Within PET-OMAD-S (machine-learned potential), TaMo<sub>3</sub>CN (Imm2) is found to have a volume of 12.3 Å^3/atom.

Within r2SCAN meta-GGA, Ag3P (Pmmn) is found to have a volume of 17.0 Å^3/atom.

CdGe<sub>2</sub>ZnO<sub>4</sub> (Pm) was studied in HSE06 hybrid DFT, where its volume equals 15.0 Å^3/atom.

Within r2SCAN meta-GGA, BeZnTe2 (I-42d) is found to have a volume of 25.4 Å^3/atom.

Within HSE06 hybrid DFT, Cu<sub>2</sub>AuSbSe<sub>4</sub> (I-42m) is found to have a volume of 24.2 Å^3/atom.

Within PET-OMAD-S+D3(BJ) (machine-learned potential), hafnium nitride chloride (HfNCl) (Pmmn) is found to have a volume of 18.1 Å^3/atom.

VPd2Au (P4/mmm) (+0.75% uniaxial strain along [100]) was studied in HSE06 hybrid DFT, where its volume equals 15.0 Å^3/atom.

Within HSE06 hybrid DFT, HfPtCuZn (F-43m) is found to have a volume of 15.7 Å^3/atom.

Within r2SCAN meta-GGA, Ca<sub>2</sub>VN<sub>3</sub> (C2/c) is found to have a volume of 14.2 Å^3/atom.

MgHg<sub>2</sub>Cd<sub>2</sub>S<sub>5</sub> (Imm2) was studied in r2SCAN+SOC, where its volume equals 24.9 Å^3/atom.

Within HSE06 hybrid DFT, CuGeAsS (R3m) is found to have a volume of 20.3 Å^3/atom.

Within DFT (PBEsol), HgZn3STe3 (R3m) is found to have a volume of 27.2 Å^3/atom.